crystal & space group & system & method & remark & net magnetic moment [μB per atom] \\
\hline
Zn$_{6}$Cu$_{2}$Mn & C2/m, monoclinic & (001) facet, 11.3 Å film & r2SCAN+rVV10 & not the ground state & 0.41 \\
UNI & P4/nmm, tetragonal & two-dimensional structure, 1 layer & LDA+U & - & 0.67 \\
SnGaNiSiO$_{6}$ & R3, rhombohedral & - & vdW-DF2 & - & 0.15 \\
NpO$_{2}$F$_{2}$ & R$\bar{3}$m, rhombohedral & - & HSE12s & - & 0.20 \\
Co3Pt2Al & - & (110) film, about 8 Å thick ({110} on the underlying tetragonal axes), with Mn for the outermost Al & HSE06 & - & 1.44 \\
FeMoO4Cl & P4/nmm & - & rev-vdW-DF2 & not the ground state & 0.71 \\
Al$_{3}$Fe$_{6}$ZrHf$_{2}$ & Immm, orthorhombic & - & OFR2 & - & 0.23 \\
MnPbAg$_{2}$Cl$_{6}$ & R$\bar{3}$, rhombohedral & (11$\bar{2}$0) facet, 13.3 Å film & PBEsol & - & 0.50 \\